Simulation summary

substoichiometric polar Pca2_1 Hf$_{0.5}$Zr$_{0.5}$O$_{2}$ with uncompensated oxygen vacancies occupying 3.12% of the O sublattice (uniform switching through the tetragonal structure, (001) film, ε$_{biax}$ = -2%, one quasirandom Hf$_{16}$Zr$_{16}$O$_{62}$ cell) was studied in r2SCAN (remark: not checked against measurements), where its ferroelectric switching energy barrier equals 63.8 meV per formula unit, its reaction energy of polarization switching, E$_{final}$ − E$_{initial}$, without dopant rearrangement equals 0.8 meV per formula unit and its ½ΔP on switching, c-axis component equals 59.9 μC/cm2.

Within r2SCAN, the magnesium–lithium complex ($\mathrm{Mg_{Ga}}$–$\mathrm{Li_{i}}$) in zinc blende GaAs [F$\bar{4}$3m, cubic] (charge 0, C2v symmetry, local vibrational mode: the highest of 6, shared by the defect's Mg and Li) is found to have a fractional contribution of the defect's lithium atom to the kinetic energy of the mode of 0.75, a fractional contribution of the defect's magnesium atom to the kinetic energy of the mode of 0.16, a fraction of the mode's kinetic energy on one As atom 2.48 Å from the defect Li atom of 0.03 and a tilt of the defect Li atom's oscillation direction away from ⟨100⟩ of 17 °.

a Ga dangling bond (backed by three N) near the interface of SiO2 on the polar faces of GaN (0.7 Å into the GaN from interface 1, the Ga face, (0001), of GaN against SiO2, total charge 0, reaction: among the atoms of Ga-Cl + H2O, a step that breaks Ga-O, Ga-O and Ga-Cl and forms Ga-Cl, Ga-O and Ga-O) was studied in r2SCAN (remark: one path at one site in one model; a more direct path may be much lower; not checked against measurements), where its forward activation energy equals 1.33 eV and its E$_{a}$,rev equals 1.70 eV.

Within r2SCAN+rVV10, a single Co adatom on the Mo_0.75Ga_0.25 top layer of Mo(110) (remark: the added element's arrangement is assumed) is found to have a shortest distance to an Mo atom at the most stable adsorption site of 2.39 Å, a h$_{ad}$ at the global-minimum site (zero at the clean surface's outermost atom) of 1.49 Å, a Bader charge in the most favourable adsorption site of -0.22 e and an abs(μ$_{spin}$) on the adatom (Hirshfeld, lowest site) of 2.02 μ_B.

Within r2SCAN, F interstitial in amorphous Ga-Zn-O (Ga:Zn = 1:1) (average over sites) (remark: a learned potential made the glass; not checked against measurements; a lower hop is often missed; one hop doesn't show how mobile it is) is found to have a minimum F jump barrier, charge state -1 of 1.02 eV.

Within LAK on r2SCAN geometries, an O atom (bonded to 2 Ga and 1 Zn at 1.82 to 2.02 Å) in amorphous indium gallium zinc oxide with an atomic ratio of In:Ga:Zn = 2:3:1 (melt-quench model no. 7, without defects) (remark: such values missed their lab check; a learned potential made the glass) is found to have a C_Q (e²qQ/h) of ¹⁷O of 5.59 MHz.

CH3 adsorbed on Al-terminated RuAl(100) precovered with 1.9 chd per nm² (1.61 nm² cell, chd: 1,3-cyclohexadiene) was studied in r2SCAN+rVV10//rev-vdW-DF2 (remark: the same calculation in rev-vdW-DF2 missed its lab check on clean surfaces; the clean surface's cell may differ in width), where its change in adsorption energy relative to the clean surface (positive = weaker binding) equals -0.04 eV.

the gas-phase reaction Ru(dmpd)2 + Si(OH)(NH2)3 → Ru(OSi(NH2)3)(dmpd) + Hdmpd (second reactant: a molecular model of a silanol on nitride; surface modeled: silicon nitride; Hdmpd: 2,4-dimethyl-1,3-pentadiene, dmpd: 2,4-dimethylpentadienyl) was studied in r2SCAN-D4//ωB97X-D3(BJ) (remark: not checked against measurements; the saddle lies below the separated products), where its activation enthalpy at 298 K relative to the separated reactants on the singlet surface equals 33.9 kJ/mol.

Within LC-ωPBE-D3(BJ)/SMD//B3LYP-D4, Al-N bond breaking by acid hydrolysis (H$_{3}$O⁺, aqueous) in the AlF$_{2}$(H$_{2}$O)-NHAl(OH)$_{2}$(H$_{2}$O) cluster model of AlN (3 additional explicit water molecules, 1 M etchant, hydrolysis) (remark: this method missed its lab check; the metal has fewer neighbors than in many solids, so may react far more easily than its film; the metal may hold too few waters; ωB97M-V's barriers on metals are below measured ones; forms with a further bridge, which can be much lower, were left out) is found to have an overall free-energy barrier ΔG‡ (25 °C, largest climb from the reactants or any earlier minimum) of 64.8 kJ/mol and a per-bond log10 TST rate (rate in s⁻¹) for 1 M etchant at T = 25 °C of 1.4.

Within B2GP-PLYP-D3(BJ)//ωB97X-D3(BJ), the gas-phase dissociative ionization e⁻ + ScH(OiPr)2 → Sc(OiPr)2 + H⁺ + 2 e⁻ (remark: not checked against measurements) is found to have a thermodynamic energy threshold E$_{thr}$ at 0 K of 16.57 eV.

Within r2SCAN+rVV10//rev-vdW-DF2, the bond-breaking step that turns adsorbed HfI$_{4}$ into adsorbed HfI$_{3}$ plus iodine adatom on Hf/N-terminated HfN(100) (remark: the same calculation in rev-vdW-DF2 missed its lab check) is found to have an activation energy from the adsorbed reactant of 0.59 eV and an energy of the activated complex relative to the reactant in the gas phase of -4.91 eV.

Within r2SCAN on r2SCAN+rVV10 geometries, an O atom (bonded to O, and to Ga of the surface) of intact adsorbed O2 on bare GaN(10-10) (coverage 1.01 per nm²) (remark: less sure, as electrons probably drifted into a level that the hole pulls down) is found to have a Bader charge on core-ionised O, counting the hole's positive charge of -0.34 e and an adsorbate Bader electron gain in the core-hole state (overstates charge transfer) of 0.52.

An O atom (bonded to 1 In and 2 Ga; 2.87 Å from the defect) at interstitial H (charge +1; as a hydroxyl; nearest metals Ga at 2.4 Å, In at 2.8 Å, Ga at 2.8 Å, Ga at 3.0 Å and In at 3.1 Å) in amorphous indium gallium zinc oxide with an atomic ratio of In:Ga:Zn = 1:4:1 was studied in LAK on r2SCAN geometries (remark: such values missed their lab check; a learned potential made the glass), where its C_Q (e²qQ/h) of ¹⁷O equals 5.06 MHz.

Within RPBE//r2SCAN+rVV10, the reaction O-Hf(NEtMe)3* + AcOH → O-Hf(NEtMe)2(OAc)* + HNEtMe (co-reactant's ligand exchange; following O-H* + Hf(NEtMe)4 → O-Hf(NEtMe)3* + HNEtMe; the grafted Hf is bonded to one O and one OH of the surface) on α-cristobalite SiO$_{2}$(101) terminated by 4.9 non-geminal single silanol groups per nm² (periodic surface cell, 1.63 nm²) (remark: not checked against measurements) is found to have a binding energy before reaction (negative if bound) of 0.01 eV and an energy change from the separated reactants to the separated products, at the energetically preferred site found of -1.48 eV.

An O atom (bonded to 4 Zn; 3.52 Å from the defect) at interstitial H (charge -1; as a hydroxyl; nearest metals Zn at 2.3 Å, Zn at 2.3 Å, Zn at 2.4 Å, Zn at 2.6 Å and Zn at 2.9 Å) in amorphous gallium zinc oxide with an atomic Ga:Zn ratio of 1:5 was studied in LAK on r2SCAN geometries (remark: such values missed their lab check; a learned potential made the glass; it may ionize in a larger cell; metals trap two of the electrons, and in HSE06 such forms are almost never as stable as charge +1; includes a lasting rearrangement of the glass), where its C_Q (e²qQ/h) of ¹⁷O equals -1.73 MHz.

the gas-phase reaction of RhCl(PF3) with H2S giving the oxidative-addition product RhH(SH)Cl(PF3) was studied in ωB97M-V//ωB97X-D3(BJ) (remark: this method missed its lab check on transition metals' reaction enthalpies), where its ΔH$_{rxn}$ at 298 K equals -96.3 kJ/mol, its Δ$_{r}$G(100 °C, 1 bar) equals -38.4 kJ/mol, its Δ$_{r}$G(200 °C, 1 bar) equals -22.7 kJ/mol, its Δ$_{r}$G(300 °C, 1 bar) equals -7.3 kJ/mol and its Δ$_{r}$G(400 °C, 1 bar) equals 8.0 kJ/mol.

Within r2SCAN+rVV10, an O atom (bonded to C, and to Hf of the surface) of intact adsorbed CF3COOH on clean monoclinic HfO$_{2}$($\bar{1}$11) surface (0.76 nm⁻² coverage) (remark: at best metastable, as a reacted form is lower; a bond of the surface opens) is found to have a bonded O–C distance of 1.31 Å, an adsorbate–substrate bond distance d(O–Hf) of 2.05 Å and a z − z(top heavy atom of the adsorbate-free surface) of 0.7 Å.

Within HSE06 on r2SCAN geometries, a Zn atom (neighbours O at 1.93, 1.96, 2.02 and 2.07 Å; nearest metal Zn at 3.00 Å; 3.52 Å from the defect) at interstitial H (charge +1; as a hydroxyl; nearest metals Zn at 2.4 Å, Ga at 2.4 Å, In at 2.4 Å, In at 2.5 Å and Zn at 2.6 Å) in amorphous indium gallium zinc oxide with an atomic ratio of In:Ga:Zn = 5:1:3 (remark: such values missed their lab check; a learned potential made the glass; the sign means little, as η is near 1) is found to have a ⁶⁷Zn C_Q of -26.9 MHz and an EFG asymmetry parameter η of 0.86.

A surface Ta atom (bonded to 5 N, and to O of the adsorbate; 0.7 Å below the adsorbate-free surface's top heavy atom; one of 2 alike) beside intact adsorbed W(CO)6 on bare cubic TaN(100), distorted (coverage 0.65 per nm²) was studied in PBEsol ΔSCF on r2SCAN+rVV10 geometries (remark: its lab check passed, but had no case like this; the thin slab distorts; the surface is metastable, as it has a lower form; a lower magnetic state wasn't used; the slab is probably too thin, so it may be 0.4 eV off; its calibration, in a metal, may not carry over), where its BE(Ta 4f7/2) relative to the Fermi edge with single-line experimental calibration equals 23.90 eV.

An O atom (bonded to 1 H at 0.96 Å and 3 Hf at 2.21 to 2.62 Å; bonded to the added H; 1.7 Å into the amorphous HfO2 from the interface) at an O vacancy with added H (charge +3; 0.9 Å into the amorphous HfO2 from the interface) in a stack of non-crystalline HfO$_{2}$ layer over a non-crystalline SiO$_{2}$ underlayer was studied in PBEsol ΔSCF on HSE06 geometries (remark: atoms' shifts narrowly missed their lab check; one small model of the interface; includes a wider rearrangement of the stack; atoms move off their sites; the passivant doesn't stay bonded at the defect), where its ΔBE(O 1s) vs. the interior mean of defect-free amorphous HfO$_{2}$ equals 1.89 eV, its ΔE$_{init}$(O 1s) relative to the mean binding energy inside defect-free a-HfO$_{2}$ equals 1.07 eV and its core-hole screening part of the oxygen 1s XPS peak shift from the mean position inside the defect-free amorphous HfO$_{2}$ layer equals 0.82 eV.

Within r2SCAN ΔSCF on HSE06 geometries, an O atom (bonded to 3 Zr at 2.04 to 2.23 Å; 2.0 Å from the defect's centre; 1.0 Å into the amorphous ZrO2 from the interface) at an O vacancy (charge +2; 1.8 Å into the amorphous ZrO2 from the interface) in a stack of non-crystalline ZrO$_{2}$ layer over a non-crystalline Al$_{2}$O$_{3}$ underlayer (remark: atoms' shifts narrowly missed their lab check; one small model of the interface; includes a wider rearrangement of the stack) is found to have a ΔBE(O 1s) vs. the interior mean of defect-free amorphous ZrO$_{2}$ of 0.68 eV.

adsorbed Si$_{2}$Cl$_{6}$ on CoSi(100) (mixed Co/Si termination, Cl precoverage 6.8 nm⁻²) (cell cross-section 1.17 nm^2) was studied in r2SCAN+rVV10//rev-vdW-DF2 (remark: the same calculation in rev-vdW-DF2 missed its lab check on clean surfaces; the slab's lower magnetic state isn't used), where its adsorption energy E$_{ads}$ (negative = bound) equals -0.51 eV.

Within r2SCAN (VASP), Se_C at the (111) intrinsic stacking fault in C [Fd$\bar{3}$m, cubic] (net charge 0 e) (remark: not checked against measurements; a lower structure may be missing) is found to have a segregation energy at the site closest to the fault plane (negative = bound) of -0.717 eV and a Δγ per 1% of sites (dilute random solution estimate) of -34.1 mJ/m².

Within r2SCAN on r2SCAN+rVV10 geometries, the adsorbed product of the step SiH3* → SiH2* + H* (earlier: SiH3(NiPr2) dissociates at its bond to NiPr2) on bare (100) face of TiN (0.86 nm⁻² coverage) (remark: the product may have lower forms) is found to have a Φ (with adsorbate) of 3.30 eV.

Within B3LYP-D4/C-PCM, the first intermediate in the aqueous cleavage of the Si-Si bond of SiF3-Si(SiH3)(GeH3)2 (a cluster model of SiGe) by F⁻ (3 further explicit waters, etchant at 1 mol/L, associative path; at this point: adduct) is found to have an internuclear distance of the scissile Si–Si bond to the leaving group of 2.347 Å.

NH$_{2}$ on Cp-precovered Ir(111) (1.2 Cp/nm²) (cell cross-section 1.61 nm^2) was studied in RPBE//rev-vdW-DF2 (remark: the same calculation in rev-vdW-DF2 missed its lab check on clean surfaces), where its E$_{f}$ (vs. NH$_{3}$(g), H$_{2}$(g)) equals 0.27 eV.

The reaction Si-N + CH3OH → Si-OCH3 + H-N of one molecule with one Si-N bond in amorphous Si2N2O (at one 1.72 Å bond picked as typical, with the attacked Si bonded to 4 N, and the leaving N to 3 Si at angles of 118° and 128° to the bond) was studied in r2SCAN+rVV10 (remark: a learned potential made the glass; the attacked bond doesn't fully break), where its calculated supercell bandgap at the Γ point in the transition state equals 3.26 eV and its calculated Γ-point band gap of the product supercell equals 3.25 eV.

Within HSE06 ΔSCF, an O atom (bonded to 1 H at 0.97 Å and 2 Al at 1.79 to 1.85 Å; bonded to the added H; 3.8 Å into the amorphous Al2O3 from the interface) at an O vacancy with added H (charge +3; 4.7 Å into the amorphous Al2O3 from the interface) in a stack of non-crystalline Al$_{2}$O$_{3}$ layer over a non-crystalline In$_{3}$GaZn$_{2}$O$_{8}$ underlayer (remark: atoms' shifts narrowly missed their lab check; one small model of the interface; includes a wider rearrangement of the stack; atoms move off their sites; the passivant doesn't stay bonded at the defect) is found to have an O 1s chemical shift relative to the same atom in the absence of the defect of 2.79 eV.

Ag_3 cluster supported on a MoSe$_{2}$ monolayer (most stable three-dimensional or standing geometry) was studied in r2SCAN+rVV10 (remark: the program warned about an electronic state), where its shortest Ag-Ag distance in the cluster equals 2.62 Å, its minimum distance to surface Se atoms equals 2.66 Å, its net atomic charge summed over the cluster, Bader method equals 0.37 e, its sum of the Hirshfeld spin moments of the cluster atoms equals 0.2 μ_B and its adhesion energy relative to the free cluster frozen in its supported geometry (positive = bound) equals 1.78 eV.

A top Mn atom (originally bonded to 5 Cl) carrying 1 NMe2 (the surface has 1 Cl fewer) on MnCl$_{2}$(10$\bar{1}$4) slab (1.58 nm^2 surface supercell) was studied in r2SCAN+rVV10, where its Bader atomic charge of Mn equals 1.40 e, its Σq_Bader over the ligands equals -0.59 e, its outward relaxation of the Mn atom equals 0.14 Å, its minimum Mn-surface bond length equals 2.46 Å and its number of bonds still linking the Mn atom to the surface equals 4.

A Ga atom (bonded to 4 O; 2.96 Å from the defect) at an O vacancy (charge +2; the missing O was bonded to 1 Ga and 2 Zn; nearest metals Zn at 2.3 Å, Zn at 2.4 Å, Zn at 2.9 Å, Ga at 3.0 Å and Ga at 3.1 Å) in amorphous In-Ga-Zn oxide (In:Ga:Zn = 1:3:6) was studied in r2SCAN (remark: such values missed their lab check; a learned potential made the glass; includes a lasting rearrangement of the glass), where its ⁷¹Ga quadrupolar coupling constant C_Q equals 8.7 MHz and its EFG asymmetry parameter η equals 0.73.

a single Au adatom at an A step (with a square microfacet) of Hf(0001) was studied in transition-state theory on PBEsol (remark: the same calculation in r2SCAN+rVV10 missed its lab check on barriers), where its hopping rate per path for step descent at 25 °C equals 1100 s⁻¹, its hopping rate per path for step descent at 100 °C equals 74000 s⁻¹, its hopping rate per path for step descent at 250 °C equals 9.3e+06 s⁻¹ and its hopping rate per path for step descent at 400 °C equals 1.4e+08 s⁻¹.